DFT results

According to transition-state theory on optB88-vdW//r2SCAN+rVV10, MoCl5 adsorbed on a full inhibitor layer of 3-hexyne (bound by hexyne → C6H9* + ½ H2; 3.4 per nm²), less one molecule per cell, on clean W(110) (1.48 nm² surface unit cell, gas-phase pressure of 10 Pa) (remark: not checked against measurements; with estimated vibrations) has a log10 of the equilibrium site occupancy (fraction of sites) by the intact molecule at 400 °C, neglecting reactions of 0.0.
At the optB86b-vdW on r2SCAN geometries level, Ag migration by the interstitial mechanism in Ti2CN (space group I41/amd) (an ordered alloy) (remark: not checked against measurements) shows an activation energy for migration in the [100] direction of 1.79 eV, a migration barrier in all three dimensions of 1.81 eV, a dissolution energy of Ag at the rate-limiting saddle point (reference: bulk silver) of 12.21 eV, an E_int − E_min, with E_int for the true interstitial and E_min for the lowest-energy form, on a host site of 0.96 eV and an activation energy for migration as a true interstitial, with no stop on a host atom's site of 0.85 eV.
At the harmonic transition-state theory on optB88-vdW//rev-vdW-DF2 level, CH₃CHNCH₃* → CH₃CNCH₃* + H* on the Al-terminated θ-CuAl₂(001) surface (remark: the same calculation in rev-vdW-DF2 missed its lab check on barriers) shows a log10 of the rate constant of the forward reaction in s⁻¹ at 200 °C of 3.0, a log10 of the rate constant of the forward reaction in s⁻¹ at 300 °C of 4.9, a log10 of the rate constant of the forward reaction in s⁻¹ at 400 °C of 6.2, a log10 of the reverse rate constant in s⁻¹ at 300 °C, per site at unit coverages of 9.1 and a log10 of the reactive sticking coefficient at 300 °C of 0.0.
According to HSE06 ΔSCF on r2SCAN geometries, amorphous InGaZnO₄ cooled from the melt at 270 K/ps (non-defective cell, melt-quench realization 2) (remark: such values missed their lab check; a learned potential made the glass) has an offset of the average oxygen 1s minus indium 3d binding-energy difference from the crystalline In₂O₃ value of 0.14 eV, an avg. O 1s − Ga 2p BE separation shift (sample minus β-Ga₂O₃ crystal) of -0.43 eV and an offset of the average oxygen 1s minus zinc 2p binding-energy difference from the crystalline ZnO value of -0.35 eV.